Calculated properties

According to r2SCAN, Ga2Fe9Ge3Te8 [P-6m2, #187] has a calculated density of 6.36 g/cm³, a signed distance to the hull of all other phases (positive above) of 32 meV/atom, a cohesive energy Ec of 3.66 eV atom⁻¹ and a density of states at the Fermi level of 0.36 per eV per atom.